orthorhombic Al2InGaAsSb3 (Amm2, no. 38)
functional: AM05
formation energy per atom: -0.10 eV/atom

tetragonal MgTi2Pd3 (P4/mmm, no. 123)
functional: LDA
formation energy per atom: -0.62 eV/atom

Sr2AlNbO6 (I4/m)
functional: LDA
remark: doubtful: it includes the strain energy of another functional's geometry
formation energy per atom: -3.42 eV/atom

cubic SrHfF6 (Fm-3m, no. 225), started as R-3
functional: HSE
remark: doubtful: it includes the strain energy of another functional's geometry
formation energy per atom: -4.05 eV/atom

HfTi2Fe3Al6 (Imm2)
functional: rev-vdW-DF2
remark: doubtful: it includes the strain energy of another functional's geometry
formation energy per atom: -0.36 eV/atom

trigonal ScTlGeF6 (P312, no. 149)
functional: GGA-PBEsol
formation energy per atom: -2.78 eV/atom

cubic ZrPt4Sn (F-43m, no. 216)
functional: BEEF-vdW
formation energy per atom: -0.50 eV/atom

La2RhSe (P4/mmm)
functional: r2SCAN+SOC
formation energy per atom: -1.43 eV/atom